First-principles data

Crystal, Symmetry, Functional, Result
SnAlMn4C2, P-6m2, DFT-r2SCAN, "sizes of spin moments (with spin-orbit coupling, C) 0.29 μB"
VPu2K3S6, C2/m, DFT-r2SCAN, "sizes of spin moments (with spin-orbit coupling, Pu) 4.34 μB; sizes of spin moments (with spin-orbit coupling, V) 2.30 μB; net spin moment (with spin-orbit coupling) 11.70 μB per formula unit"
OsSr3NaO6, R-3c, DFT-r2SCAN, "sizes of spin moments (with spin-orbit coupling, Os) 1.31 μB"
Pt5Rh5Co2, C2/m, DFT-r2SCAN, "sizes of spin moments (with spin-orbit coupling, Co) 2.29 μB; sizes of spin moments (with spin-orbit coupling, Rh) 0.62 μB; sizes of spin moments (with spin-orbit coupling, Pt) 0.26 μB; net spin moment (with spin-orbit coupling) 8.60 μB per formula unit"
Y8BiSb5, I-4, r2SCAN+rVV10, "sizes of spin moments (with spin-orbit coupling, Y) 0.30 μB; net spin moment (with spin-orbit coupling) 5.16 μB per formula unit"
NiMg30BiO32, Pmmm, r2SCAN+U, "sizes of spin moments (with spin-orbit coupling, Ni) 0.93 μB; net spin moment (with spin-orbit coupling) 1.00 μB per formula unit"
PuRb2Br6, P21/c, r2SCAN+U, "sizes of spin moments (with spin-orbit coupling, Pu) 3.83 μB"
OsGd4Br4, C2/c, r2SCAN+rVV10, "sizes of spin moments (with spin-orbit coupling, Gd) 7.10 μB"
Ru2Sb3Te, Pm, DFT-r2SCAN, "sizes of spin moments (with spin-orbit coupling, Ru) 0.41 μB"
UScKSe5, Cmcm, r2SCAN+rVV10, "sizes of spin moments (with spin-orbit coupling, U) 1.85 μB"
Tl2PuI2Br4, Immm, r2SCAN+rVV10, "sizes of spin moments (with spin-orbit coupling, Pu) 3.87 μB"
IrFeYSi2, I-4m2, DFT-r2SCAN, "sizes of spin moments (with spin-orbit coupling, Fe) 1.41 μB"
double perovskite WMgGdNaO6, -, DFT-r2SCAN, "sizes of spin moments (with spin-orbit coupling, Gd) 6.83 μB"
Ni3MoO10Te2, P212121, r2SCAN+U, "sizes of spin moments (with spin-orbit coupling, Ni) 1.69 μB"
Pu2K2F7, Cmmm, DFT-r2SCAN, "sizes of spin moments (with spin-orbit coupling, Pu) 4.61 μB; net spin moment (with spin-orbit coupling) 10.71 μB per formula unit"
Np2PaO6, Immm, DFT-r2SCAN, "sizes of spin moments (with spin-orbit coupling, Np) 2.84 μB"